DFT results

reaction of adsorbed CH3CH2OH with adsorbed F to give adsorbed CH3CH2O and adsorbed HF on Mo(110) pre-covered with 10.7 F atoms per nm², surface cell area 1.12 nm² / harmonic transition-state theory on rev-vdW-DF2 (remark: this method missed its lab check on clean surfaces' barriers; the layer rearranges into a higher form than its reference, and a lower one may exist; the layer has a lower arrangement that the search missed) / log10 of the forward rate constant in site⁻¹ s⁻¹ at 200 °C and unit coverages: 4.9 / log10 of the forward rate constant in site⁻¹ s⁻¹ at 300 °C and unit coverages: 6.5 / log10 of the forward rate constant in site⁻¹ s⁻¹ at 400 °C and unit coverages: 7.6
the reaction Ir(CH2CHCH2)2* + O* → Ir(CH2CHCH2)(CH2CCH2)* + OH* on Ir(111) / harmonic transition-state theory on RPBE//rev-vdW-DF2 (remark: the barrier may be far too high, as the path may not begin at the reactant's lowest pose) / log10 of the forward rate constant in site⁻¹ s⁻¹ at 200 °C and unit coverages: -0.5 / log10 of the forward rate constant in site⁻¹ s⁻¹ at 300 °C and unit coverages: 1.9 / log10 of the forward rate constant in site⁻¹ s⁻¹ at 400 °C and unit coverages: 3.6 / log10 of the site-normalized backward rate constant in s⁻¹ at unit coverages, 300 °C: 1.1
Ta(NH)Br3* → Ta(NH)Br2* + Br* on the N-terminated ε-TaN(10-11) surface / harmonic transition-state theory on RPBE//rev-vdW-DF2 / decadic logarithm of the forward rate coefficient in s⁻¹ at 200 °C: 11.2 / decadic logarithm of the forward rate coefficient in s⁻¹ at 300 °C: 11.4 / decadic logarithm of the forward rate coefficient in s⁻¹ at 400 °C: 11.5 / log10 of the site-normalized backward rate constant in s⁻¹ at unit coverages, 300 °C: -0.6
the reaction CH2CHCHO* + O* → CH2CHCO* + OH* on Ru(0001) / harmonic transition-state theory on optB88-vdW//rev-vdW-DF2 (remark: the same calculation in rev-vdW-DF2 missed its lab check on barriers) / log10 of the forward rate constant in site⁻¹ s⁻¹ at 200 °C and unit coverages: -2.3 / log10 of the forward rate constant in site⁻¹ s⁻¹ at 300 °C and unit coverages: 0.4 / log10 of the forward rate constant in site⁻¹ s⁻¹ at 400 °C and unit coverages: 2.2 / log10 of the site-normalized backward rate constant in s⁻¹ at unit coverages, 300 °C: 4.0
the reaction CH2CH* → C2H2* + H* on Si-terminated C49-TiSi2(021) (axes a < c < b) / harmonic transition-state theory on r2SCAN+rVV10//rev-vdW-DF2 (remark: the same calculation in rev-vdW-DF2 missed its lab check on barriers) / decadic logarithm of the forward rate coefficient in s⁻¹ at 200 °C: 6.2 / decadic logarithm of the forward rate coefficient in s⁻¹ at 300 °C: 7.4 / decadic logarithm of the forward rate coefficient in s⁻¹ at 400 °C: 8.2 / log10 of the site-normalized backward rate constant in s⁻¹ at unit coverages, 300 °C: 7.4
transfer of one chlorine atom from ScCl3* to the surface, leaving ScCl2*, on Al/Sc-terminated Al3Sc(111) at an initial coverage of 16.4 Al* per nm², surface cell area 1.16 nm² / harmonic transition-state theory on r2SCAN+rVV10//rev-vdW-DF2 (remark: the same calculation in rev-vdW-DF2 missed its lab check on clean surfaces' barriers; the surface itself rearranges; the barrier may be too high, as the path starts above the reactants' lowest state; the layer rearranges into a lower form than its reference; may be too fast, as any rise to the separated fragments isn't counted) / decadic logarithm of the forward rate coefficient in s⁻¹ at 200 °C: 2.6 / decadic logarithm of the forward rate coefficient in s⁻¹ at 300 °C: 4.4 / decadic logarithm of the forward rate coefficient in s⁻¹ at 400 °C: 5.7
surface reaction AlH3Cl* → AlH3* + Cl* on the Al-terminated γ-TiAl(110) surface / harmonic transition-state theory on r2SCAN+rVV10//rev-vdW-DF2 (remark: the same calculation in rev-vdW-DF2 missed its lab check on barriers; a bond is so stretched that an adsorbate may be little more than its pieces; the saddle has no imaginary mode on a rigid slab; the slab's lower magnetic state isn't used) / decadic logarithm of the forward rate coefficient in s⁻¹ at 200 °C: 3.0 / decadic logarithm of the forward rate coefficient in s⁻¹ at 300 °C: 4.7 / decadic logarithm of the forward rate coefficient in s⁻¹ at 400 °C: 5.9
Si2H6* → SiH3SiH2* + H* on O-precovered, Si-terminated tetragonal MoSi2(112) (12.1 O/nm²), surface cell area 1.24 nm² / harmonic transition-state theory on r2SCAN+rVV10//rev-vdW-DF2 (remark: the same calculation in rev-vdW-DF2 missed its lab check on clean surfaces' barriers; the surface itself rearranges; the layer has a lower arrangement that the search missed; may include a further rebuilding of the surface) / decadic logarithm of the forward rate coefficient in s⁻¹ at 200 °C: 1.4 / decadic logarithm of the forward rate coefficient in s⁻¹ at 300 °C: 3.4 / decadic logarithm of the forward rate coefficient in s⁻¹ at 400 °C: 4.8 / log10 of the site-normalized backward rate constant in s⁻¹ at unit coverages, 300 °C: 0.9